Simulation summary

near-interfacial V_O defect with one S atom added, a-HfO2 on a-In2O3, 0.6 Å into the amorphous In2O3 from interface 1
functional: HSE
remark: one site in one model; the glass itself may hold the carrier; the passivant doesn't stay bonded at the defect; includes a wider rearrangement of the stack; this method missed its lab check
+6/0 trap level above the valence band edge of amorphous In2O3: 1.97 eV